DFT results

| formula | case | theory | remark | result |
|---|---|---|---|---|
| subsurface C migration toward the (111) surface of Mo | absorbed C (up to 2.15 Å deep) to adsorbed, each in its lowest-energy site, 1.9 atoms/nm² | rev-vdW-DF2 + harmonic transition-state theory | this method missed its lab check | log₁₀(k/s⁻¹) at 200 °C -2.8; log₁₀(k/s⁻¹) at 300 °C 0.0; log₁₀(k/s⁻¹) at 400 °C 1.9 |
| outward hopping of N at the Al termination of Al3Ti(110) | 1.4 × 10¹⁴ N atoms/cm², migration from the most favorable site 2.15–5 Å deep to the most favorable one no deeper than 2.15 Å | rev-vdW-DF2 + harmonic transition-state theory | not checked against measurements | log₁₀(k/s⁻¹) at 200 °C -0.3; log₁₀(k/s⁻¹) at 300 °C 2.0; log₁₀(k/s⁻¹) at 400 °C 3.6 |
| BSG oxide with a 4:15 B-to-Si atomic ratio (simulation cell Si30B8O72) | reaction Si-O + NH3 → Si-NH2 + H-O of one molecule with one Si-O bond, attack on Si bonded to 4 O, cleaving one typical 1.61 Å bond to O that bridges 2 Si at 148° | transition-state theory on r²SCAN+rVV10 | not checked against measurements; the glass is a bond-switching model; may be several orders of magnitude too high; no tunnelling or back reaction | log₁₀ of the elementary-step rate constant in s⁻¹ once the molecule has reached the bond, at 25 °C -21.4; log10(r/s⁻¹) for the per-bond rate r at 25 °C and an equilibrium gas pressure of 1 bar -21.4 |
| S diffusion into the Rh(100) surface | 1.7 S atoms/nm², from the most stable surface site to the most stable site 2.15–4.3 Å below the surface | rev-vdW-DF2 + harmonic transition-state theory | not checked against measurements; the saddle leads to a state with a displaced host atom | log₁₀(k/s⁻¹) at 200 °C -38.8; log₁₀(k/s⁻¹) at 300 °C -29.8; log₁₀(k/s⁻¹) at 400 °C -23.5 |
| methyl-terminated OSG (SiCOH) with Me/Si ≈ 0.33 (Si30C10O55H30 cell) | reaction Si-O + CH3OH → Si-OCH3 + H-O of one molecule with one Si-O bond, local geometry of one site selected for a low transition state: Si–O 1.63 Å, Si–O–Si 126°, 4 O nearest neighbours at the attacked Si, 2 Si at the leaving O | transition-state theory on r²SCAN+rVV10 | not checked against measurements; the glass is a bond-switching model; may be several orders of magnitude too high; no tunnelling or back reaction | log₁₀ of the elementary-step rate constant in s⁻¹ once the molecule has reached the bond, at 25 °C -1.5; log10(r/s⁻¹) for the per-bond rate r at 25 °C and an equilibrium gas pressure of 1 bar -1.5 |
| outward diffusive transport of H at the mixed Si–Ti termination of TiSi(210) | axes b < c < a, 1.0 H atoms/nm², from its most stable site up to 2.15 Å deep to that on the surface, no tunneling | RPBE + harmonic transition-state theory on rescaled rev-vdW-DF2 geometries and vibrations | not checked against measurements | log₁₀(k/s⁻¹) at 200 °C 8.9; log₁₀(k/s⁻¹) at 300 °C 9.7; log₁₀(k/s⁻¹) at 400 °C 10.2 |
| inward migration of O at the ScSi(010) surface with Sc termination | axes c < a < b, the most weakly bound atom of an adsorbed layer of 5.2 O atoms/nm² (3 per cell), with the others left on the surface, from its most stable site up to 2.15 Å deep to that 2.15 to 4.3 Å deep | RPBE + harmonic transition-state theory on rescaled rev-vdW-DF2 geometries and vibrations | not checked against measurements; rough, as the saddle is mainly a motion of other atoms; the saddle leads to a state with a displaced host atom | log₁₀(k/s⁻¹) at 200 °C 5.1; log₁₀(k/s⁻¹) at 300 °C 6.5; log₁₀(k/s⁻¹) at 400 °C 7.6 |
| non-crystalline MgSiO3 | reaction Mg-O + H2 → Mg-H + H-O of one molecule with one Mg-O bond, one representative scissile bond (2.21 Å), attacked Mg centre bound to 5 O, leaving-group O bound to 2 Si and 1 Mg at 90° and 120° to the scissile bond | transition-state theory on r²SCAN+rVV10 | not checked against measurements; a learned potential made the glass; other bonds change too; the search is unsure in glasses with a metal; the highest of 2 saddles; no tunnelling or back reaction | log₁₀ of the elementary-step rate constant in s⁻¹ once the molecule has reached the bond, at 400 °C -8.9; log10(r/s⁻¹) for the per-bond rate r at 400 °C and an equilibrium gas pressure of 1 bar -13.6; log₁₀ of the elementary-step rate constant in s⁻¹ once the molecule has reached the bond, at 900 °C -0.4; log10(r/s⁻¹) for the per-bond rate r at 900 °C and an equilibrium gas pressure of 1 bar -4.9 |
| non-crystalline TiO2 | reaction Ti-O + CH3OH → Ti-OCH3 + H-O of one molecule with one Ti-O bond, at a typical 1.96 Å bond making Ti–O–Ti angles of 99° and 102°, target Ti bonded to 6 O, leaving O to 3 Ti | transition-state theory on r²SCAN+rVV10 | not checked against measurements; a learned potential made the glass; other bonds change too; may be several orders of magnitude too high; the search is unsure in glasses with a metal; includes the molecule's move from another atom, where it may react more easily; rough, as the saddle's unstable mode wasn't resolved; the attacked bond doesn't fully break; no tunnelling or back reaction | log₁₀ of the elementary-step rate constant in s⁻¹ once the molecule has reached the bond, at 25 °C -50.6 |
| S in-diffusion at Al/Rh-terminated RhAl(110) | 1.3 S atoms/nm², from the most stable surface site to the most stable site 2.15–4.3 Å below the surface | rev-vdW-DF2 + harmonic transition-state theory | not checked against measurements; the saddle leads to a state with a displaced host atom | log₁₀(k/s⁻¹) at 200 °C -53.7; log₁₀(k/s⁻¹) at 300 °C -42.1; log₁₀(k/s⁻¹) at 400 °C -34.0 |
| amorphous sp²-BN | reaction B-N + H2S → B-SH + H-N of one molecule with one B-N bond, at a typical 1.42 Å bond making B–N–B angles of 102° and 115°, target B bonded to 3 N, leaving N to 3 B | transition-state theory on r²SCAN+rVV10 | not checked against measurements; the glass is a bond-switching model; may be several orders of magnitude too high; the attacked bond doesn't fully break; no tunnelling or back reaction | log₁₀ of the elementary-step rate constant in s⁻¹ once the molecule has reached the bond, at 25 °C -16.5; log10(r/s⁻¹) for the per-bond rate r at 25 °C and an equilibrium gas pressure of 1 bar -26.6 |
| outward diffusion of H at the Mo/Si-terminated tetragonal MoSi2(110) surface | 1.9 H atoms/nm², from its most stable site 2.15 to 4.3 Å deep to that up to 2.15 Å deep, no tunneling | BEEF-vdW + harmonic transition-state theory on rescaled rev-vdW-DF2 geometries and vibrations | not checked against measurements | log₁₀(k/s⁻¹) at 200 °C 8.1; log₁₀(k/s⁻¹) at 300 °C 9.0; log₁₀(k/s⁻¹) at 400 °C 9.6 |